DFT results

Crystal  System  Functional  Remark  per-bond log10 TST rate (rate in s⁻¹) for 1 M etchant at T = 80 °C
reaction in water in which HO2⁻ oxidizes the Ge-H bond of Ge(SiH3)2(OH)-H (a molecular model of SiGe)  with 3 extra water molecules treated explicitly, 1 mol L⁻¹ etchant, oxidation via a multistep mechanism  PBE0-D3(BJ)/SMD//B3LYP-D4  this method missed its lab check; the change with temperature is unreliable; ωB97M-V's barriers for Ge and SiGe are far above those from measured etch rates  -4.3